Computed values

* Al(EtCp)(CH3)2 adsorbed on Al/Ir-terminated IrAl(110): detailed balance with unit sticking on rev-vdW-DF2 (remark: this method missed its lab check on binding energies) log10 of the rate constant for desorption in s⁻¹ at 200 °C -11.7, log10 of the rate constant for desorption in s⁻¹ at 300 °C -5.9, log10 of the rate constant for desorption in s⁻¹ at 400 °C -1.8
* SiHCl3 on Rh(111): detailed balance with unit sticking on optB88-vdW//rev-vdW-DF2 (remark: the same calculation in rev-vdW-DF2 missed its lab check on binding energies; some starts fell apart, so it may be short-lived) log10 of the rate constant for desorption in s⁻¹ at 200 °C 9.6, log10 of the rate constant for desorption in s⁻¹ at 300 °C 10.6, log10 of the rate constant for desorption in s⁻¹ at 400 °C 11.2
* NbF5/NbSi2(10-12) (Si-terminated): detailed balance with unit sticking on optB88-vdW//rev-vdW-DF2 (remark: the same calculation in rev-vdW-DF2 missed its lab check on binding energies) log10 of the rate constant for desorption in s⁻¹ at 200 °C 9.8, log10 of the rate constant for desorption in s⁻¹ at 300 °C 11.1, log10 of the rate constant for desorption in s⁻¹ at 400 °C 12.0
* SiCl2 adsorbed on Cu(111): detailed balance with unit sticking on optB88-vdW//rev-vdW-DF2 (remark: the same calculation in rev-vdW-DF2 missed its lab check on binding energies) log10 of the rate constant for desorption in s⁻¹ at 200 °C -2.6, log10 of the rate constant for desorption in s⁻¹ at 300 °C 0.7, log10 of the rate constant for desorption in s⁻¹ at 400 °C 2.9